Computed values

HgCsSe (Cm, no. 8) / HSEsol / computed VBM–CBM gap: 2.80 eV
Co<sub>2</sub>SiO<sub>4</sub> (I-42d, no. 122) / r2SCAN+U / highest magnetic moment on any atom: 2.52 μB / magnetic polarization J: 0.00 T / energy change from FM to the most stable non-FM ordering: -15 meV per magnetic atom; vs experiment: Co2SiO4 (olivine, Pnma): ordered moment 3.86 μB (single crystal, for Co, 2.5 K, Co1 site (0,0,0), total moment, single-crystal neutron diffraction)
ReNbO<sub>6</sub> (P1, no. 1) / r2SCAN+U / density: 5.65 g/cc
MoCsBr3 (C2/c) / r2SCAN+U+rVV10 / magnetic moment: 0.00 μ_B/atom
CrCoO<sub>3</sub> (R3c, no. 161) / r2SCAN+rVV10 / formation energy: -1.91 eV/atom
TiCuF<sub>6</sub> (P2<sub>1</sub>/c, no. 14) / r2SCAN+U / computed VBM–CBM gap: 0.00 eV
Hg<sub>4</sub>SiO<sub>4</sub> (I4<sub>1</sub>/a, no. 88) / r2SCAN / volume: 19.9 Å³ per atom
Tl7V2O2Br8 (Immm) / r2SCAN+U+rVV10 / volume: 26.0 Å³ per atom